C in No. 227, substitutional boron complexed with the vacancy (B_C–Va_C), minimum-energy configuration at every charge state; HSE06 hybrid DFT (remark: it may have changed its form); ε(+1/0) − E_VBM at -2% (001) biaxial strain, lowest-energy orientation: 0.603 eV
gaseous GaMe(NCO)⁻, singlet, anion of: (isocyanato)(methyl)gallium; ωB97X-D3(BJ); zero point energy (ZPE): 1.268 eV; lowest normal-mode frequency (harmonic): 51 1/cm; maximum harmonic vibrational wavenumber: 3087 1/cm
Σ = 9 (111)_1/(1̄1̄5)_2 asymmetrical tilt boundary about [11̄0] in f.c.c. gold; r2SCAN meta-GGA (remark: not checked against measurements; the work of separation may be too high; may depend on the cell's size); ideal work of separation: 1.66 J m⁻²
amorphous In-Zn oxide (In:Zn = 1:3), O atom (bonded to 2 In and 2 Zn; 3.08 Å from the defect) at an O vacancy (charge +2; the missing O was bonded to 2 In and 2 Zn; nearest metals Zn at 1.8 Å, Zn at 2.4 Å, In at 2.6 Å, Zn at 2.6 Å and In at 2.7 Å); r2SCAN meta-GGA (remark: such values missed their lab check; a learned potential made the glass); ¹⁷O quadrupolar coupling constant C_Q: -3.57 MHz; electric-field-gradient (EFG) asymmetry η: 0.62
ion-pair production in the gas phase (e + RuI(CO) → Ru(CO)⁺ + I⁻ + e); r2SCAN-D4//ωB97X-D3(BJ) (remark: not checked against measurements; a ground state's spin is unsure); thermochemical onset at 0 K: 7.27 eV
SiO₂/strained-Si₀.₇₅Ge₀.₂₅(001) (in-plane lattice constant of Si), O vacancy with added F (charge +1; 1.8 Å into the amorphous SiO2 from the interface; nearest its centre are F at 0.0 Å, Si at 1.7 Å and Si at 2.0 Å) in a stack; PBEsol on HSE06 geometries (remark: atoms' shifts narrowly missed their lab check; one small model of the interface; the alloy is an ordered stand-in); initial-state O 1s BE with the defect minus that without it, for one atom 3.8 Å from the defect center: 0.33 eV; initial-state O 1s BE with the defect minus that without it, for one atom 3.9 Å from the defect center: 0.31 eV; defect-induced chemical shift of the silicon 2p binding energy (initial state, one atom, lower-valued of 2 environments at 4.0 Å from the defect centre): 0.30 eV; defect-induced initial-state Si 2p binding-energy shift for one atom 4.0 Å from the defect center (higher-valued of 2 site types at that distance): 0.54 eV
monoclinic HfO₂ in No. 14, chromium dopant on a hafnium site (Cr_Hf), charge +1, spin 1/2, about C1 symmetry, nucleus: Hf with 7 O at 2.02 to 2.25 Å, 3.1 Å from the atom with the most spin; r2SCAN on HSE06 geometries; ∫(ρ↑ − ρ↓) dV over the atom's Voronoi cell: 0.006 electrons
gas-phase reaction Al(iPr)Cl2 → AlHCl2 + propene; transition-state theory on ωB97M-V//PBE0-D3(BJ) (remark: not checked against measurements); log10 k∞ (s⁻¹) at 200 °C: -4.1; log10 k∞ (s⁻¹) at 300 °C: -1.2; log10 k∞ (s⁻¹) at 400 °C: 0.9
(2×1) phase of Cl-covered Si(001), neutral As atom on Si's site, 2.36 nm² supercell; r2SCAN+rVV10; average length of the bonds to the host lattice formed by arsenic in the topmost atomic plane: 2.45 Å; mean As–host bond distance with As in the 2nd atomic layer: 2.43 Å; mean length of the As atom's bonds to the host (in the third atomic layer (between the dimer rows)): 2.45 Å; mean length of the As atom's bonds to the host (in the third atomic layer (under a dimer row)): 2.41 Å; mean length of the As atom's bonds to the host (in the fourth atomic layer (between the dimer rows)): 2.45 Å; mean length of the As atom's bonds to the host (in the fourth atomic layer (under a dimer row)): 2.41 Å
Cu-Al compound CuAl₂ in No. 140, fluorine diffusing interstitially, along the fastest direction [001], p(F₂) = 1 bar, assuming a dilute solution and no compound formation; PBEsol + harmonic transition-state theory on rescaled r2SCAN geometries and vibrations (remark: not checked against measurements; beyond the dilute limit, so only a formal value); base-10 logarithm of the permeability in atoms per meter per second at 100 °C: 53.0; base-10 logarithm of the permeability in atoms per meter per second at 400 °C: 37.5; base-10 logarithm of the permeability in atoms per meter per second at 800 °C: 30.3
SiO2 on Si(110), Si atom (bonded to 3 O at 1.62 to 1.64 Å and 1 Si at 2.41 Å; 1.2 Å from the defect's centre; 4.0 Å into the amorphous SiO2 from the interface) at an O vacancy (charge 0; 3.4 Å into the amorphous SiO2 from the interface) in a stack; HSE06 ΔSCF (remark: atoms' shifts narrowly missed their lab check; one small model of the interface; the frozen core made Si's shifts 12% too large in test molecules; includes this model's interface dipole); Si 2p binding energy minus its mean over interior atoms of the silicon without the defect: 3.30 eV
polar orthorhombic (Pca21) ZrO2 with Sc on 6.25% of the cation sites and compensating vacancies on 1.56% of the O sites, (111) film at -1% biaxial strain, one quasi-random Zr30Sc2O63 cell, uniform polarization reversal through the tetragonal structure; r2SCAN meta-GGA (remark: the same calculation in r2SCAN+rVV10 missed its lab check; probably an upper bound; real films switch at far lower fields); Ec,int from the path's maximum slope, forward direction: 8.5 MV/cm; ideal coercive field from the steepest point of the switching energy profile, backward: 7.2 MV/cm
amorphous multicomponent oxide with In, Ga and Zn cations in a mole ratio of 1:1:2, Zn atom (bonded to 4 O; 3.47 Å from the defect) at an O vacancy (charge 0; the missing O was bonded to 2 In and 2 Zn; nearest metals Zn at 1.7 Å, In at 1.8 Å, In at 2.5 Å, Zn at 2.6 Å and Zn at 3.5 Å); r2SCAN meta-GGA (remark: such values missed their lab check; a learned potential made the glass); QCC C_Q for Zn-67: 28.5 MHz; electric-field-gradient (EFG) asymmetry η: 0.69
the reaction SiH3F* → SiH2F* + H* on Si/Ti-terminated C54-TiSi2(131) (axes a < b < c); harmonic transition-state theory on RPBE//rev-vdW-DF2; lg(k_fwd/s⁻¹) at 200 °C: 12.7; lg(k_fwd/s⁻¹) at 300 °C: 12.8; lg(k_fwd/s⁻¹) at 400 °C: 12.9; log10 of the backward rate constant in site⁻¹ s⁻¹ at 300 °C and unit coverages: 8.1; reactive sticking coefficient at 300 °C (log10): 0.0
second intermediate in the aqueous cleavage of the B-O bond of B(OH)2-OSi(OH)3 (a cluster model of borosilicate glass) by H2SO4, 3 further explicit waters, etchant at 1 mol/L, its parts already together, associative path; at this point: adduct; ωB97M-V/SMD//B3LYP-D4; WBI(B–O_leaving): 0.62; IAO-derived charge of the boron center: 0.88 e; IAO charge q(O) of the leaving atom: -0.78 e
C₉₆H₅₄ model of a-C:H at 36 at% H, one triplet O2 molecule, at the limiting aperture of a single model cell, centered 1.8 Å from the closest atom of the undeformed glass, with a nearest contact of 1.86 Å from diffusant O to network H; transition-state theory on r2SCAN+rVV10 (remark: not checked against measurements; the glass is a bond-switching model; the search can miss sites where the gas takes an electron or reacts; another electronic state may be lower; a lower path may be missing; uncertain by an order of magnitude or more; a real film may be far more permeable); decadic logarithm of the gas permeability coefficient in mol·m⁻¹·s⁻¹·Pa⁻¹ for that cell at infinite dilution and 200 °C: -24.2; decadic logarithm of the gas permeability coefficient in mol·m⁻¹·s⁻¹·Pa⁻¹ for that cell at infinite dilution and 400 °C: -21.4
gaseous B(CF3)3; PBE0-D3(BJ); permanent electric dipole moment: 0.01 D; highest occupied molecular orbital eigenvalue, ε_HOMO: -10.88 eV; theoretical E_LUMO − E_HOMO: 6.81 eV; zero-point energy (ZPE): 124.0 kJ mol⁻¹; S° at T = 298 K: 458 J/(mol K); ω of the strongest IR band (harmonic): 1159 1/cm
gas-phase reaction of Ru(CH₂CHCHCH₂)(CO)₂ with SiH₂Cl₂ giving the oxidative-addition product RuH(CH₂CHCHCH₂)(SiHCl₂)(CO)₂; PBE0-D3(BJ)//ωB97X-D3(BJ) (remark: the same calculation in ωB97M-V missed its lab check on transition metals' reaction enthalpies; a species has a lower, rearranged form; the path may end in a higher isomer of the product); enthalpy of reaction at 298 K: -122.4 kJ mol⁻¹
SiMe3(OH) adsorbed on bare NiSi(010), in the setting Pnma, whose b is the shortest axis, non-dissociative adsorption, θ = 0.89 nm⁻²; r2SCAN+rVV10 (remark: the thin slab distorts; the surface is metastable, as it has a lower form); q_ads (Bader, net): -0.14 e; Δφ upon adsorption: -1.13 eV
amorphous In-Ga-Zn oxide (In:Ga:Zn = 1:3:2), O atom (neighbours Ga at 1.88 Å (which has 4 O), Ga at 2.02 Å (5 O), In at 2.17 Å (6 O)), defect-free, quenched sample 3; LAK ΔSCF on r2SCAN geometries (remark: not checked against measurements; a learned potential made the glass); O 1s BE shift vs. mean O BE of the defect-free film: -0.28 eV
loss of one H atom from adsorbed CH₃CHCHC to the surface, forming CH₂CHCHC* and H*, on Si-terminated WSi₂(112) in the tetragonal phase; harmonic transition-state theory on rev-vdW-DF2 (remark: this method missed its lab check on barriers; the surface itself rearranges); log10 of the backward rate constant in site⁻¹ s⁻¹ at 300 °C and unit coverages: 1.2
the reaction Rh(cod)Cp(g) + 69/2 O3(g) → Rh(s) + 13 CO2(g) + 69/2 O2(g) + 17/2 H2O(g), cod: 1,5-cyclooctadiene; r2SCAN+rVV10//rev-vdW-DF2 (remark: this method missed its lab check, putting depositions too far uphill); ΔE_rxn (electronic): -133.36 eV; ΔrG at 200 °C, pi = 1 bar for every gas: -147.18 eV; ΔrG at 300 °C, pi = 1 bar for every gas: -150.19 eV; ΔrG at 400 °C, pi = 1 bar for every gas: -153.12 eV
ZrO₂ in the tetragonal P42/nmc structure with Sb replacing 12.5% of the cations, charge-balanced by vacancies on 3.12% of the O sites, fully relaxed, single Zr₂₈Sb₄O₆₂ SQS; HSE06 on r2SCAN+rVV10 geometries (remark: not checked against measurements; the tetragonal cell is distorted, and is tetragonal only on average); theoretical energy band gap (counting any defect levels): 3.79 eV
the gas-phase dissociation Ir(Me-amd)(CO)⁺ → Ir(Me-amd) + CO⁺, Me-amd: N,N'-dimethylacetamidinato; ωB97M-V//ωB97X-D3(BJ) (remark: not checked against measurements); 0 K dissociation energy: 10.51 eV